DFT results

BiInTe3 (P21/m) was studied in r2SCAN+rVV10, where its average atomic basin volume of bismuth from Bader analysis equals 29.1 Å³, its average atomic basin volume of indium from Bader analysis equals 24.0 Å³ and its average atomic basin volume of tellurium from Bader analysis equals 46.7 Å³. monoclinic AlSrLiF6 (P21/c) was studied in DFT-r2SCAN, where its effective hole mass along a direction tilted 19° from the c axis equals 12 m0 and its hole eff. mass (b direction) equals 24 m0. orthorhombic NaPF6·H2O (Pnna) was studied in DFT-r2SCAN, where its CBM effective mass equals 0.62 m0. Within DFT-r2SCAN, monoclinic Al2ZnY8 (C2/m) is found to have a second-order elastic constant C11 of 59.3 GPa, a second-order elastic constant C12 of 38.3 GPa, a second-order elastic constant C13 of 31.1 GPa, a second-order elastic constant C22 of 92.4 GPa, a second-order elastic constant C23 of 36.3 GPa and a second-order elastic constant C33 of 76.2 GPa. PdRh5Te8 (F-43m) was studied in DFT-r2SCAN, where its V/N equals 23.9 Å³ per atom. Within DFT-r2SCAN, orthorhombic Cu7Ni5Ca (Imm2) is found to have a density of electronic states at εF of 0.54 per eV per atom. Within r2SCAN+U, Co2Mn3Sn(PO4)6 (P1) is found to have a calculated bandgap energy of 0.67 eV. Within r2SCAN+rVV10, NaCuZrCl6 (P-31c) is found to have a shortest Zr–Cl bond length of 2.48 Å, a shortest Cu–Cl bond length of 2.51 Å and a shortest Na–Cl bond length of 2.76 Å. tetragonal AlMnAg2Te4 (I-4) was studied in r2SCAN+rVV10, where its local magnetic moment on Mn equals 4.18 μ_B and its local magnetic moment on Te equals -0.07 μ_B. Within DFT-r2SCAN, tetragonal NbNdNaKO5 (P4/nmm) is found to have a Na quadrupolar coupling constant CQ (absolute value) of 1.78 MHz, a highest pure quadrupole resonance frequency of sodium of 0.889 MHz, an EFG tensor eigenvalue Vzz for Nb of 9.55 ×10²¹ V/m², a Nb quadrupolar asymmetry parameter ηQ of 0.00, a Nb quadrupolar coupling constant CQ (absolute value) of 73.9 MHz and a highest pure quadrupole resonance frequency of niobium of 12.3 MHz. tetragonal Ga4PdSr2Ge3 (P-4m2) was studied in DFT-r2SCAN, where its ε″ (interband, 3 eV) equals 15 and its ε″ (interband, 5 eV) equals 7.3. Within DFT-r2SCAN, orthorhombic Zn2CuCa3 (Pnma) is found to have an orbital-resolved DOS at EF for Ca 3d (eV⁻¹ per Ca atom) of 0.59, an orbital-resolved DOS at EF for Cu 3d (eV⁻¹ per Cu atom) of 0.059 and an orbital-resolved DOS at EF for Zn 3d (eV⁻¹ per Zn atom) of 0.005. Within r2SCAN shifted to the HSE06 gap, SrCuScTeS2 (Cmcm) is found to have a n∞ of 2.68, an ε_inf of 7.19, a n at 589 nm of 3.17, a long-wavelength birefringence of 0.244, a Δn at 589 nm of 0.824 and a photon energy at which the direct absorption coefficient reaches 1 μm⁻¹ of 2.07 eV. orthorhombic Ga6InCa (Pmm2) was studied in DFT-r2SCAN, where its intraband plasma frequency equals 5.55 eV, its Fermi-surface rms average of vF equals 9.22 ×10⁵ m/s, its product of resistivity and mean free path equals 15.6 ×10⁻¹⁶ Ω m², its plasma frequency along the direction where it is lowest equals 4.08 eV, its maximum plasma frequency equals 6.19 eV and its ρ × λ (best axis) equals 12.2 ×10⁻¹⁶ Ω m². orthorhombic PbZn5Ce2 (Cmcm) was studied in DFT-r2SCAN, where its Re(ε) at 633 nm equals -0.95 and its ε2 at 633 nm equals 20. Within DFT-r2SCAN, trigonal TbH3 (P-3c1) is found to have an average QTAIM charge of Tb of 1.88 e and an average QTAIM charge of H of -0.63 e.